First-principles data

compound, space group, case, theory, remark, configuration coordinate displacement ΔQ for the -1/-2 transition [amu^½ Å], "max. atomic displacement, -1/-2 [Å]"
monoclinic HfO2, P21/c, "interstitial C, net spin 1 μB at charge -1 and 0 μB at charge -2, in a metastable form at charge -1", HISS, one charge is never the lowest (negative U), 2.91, 0.28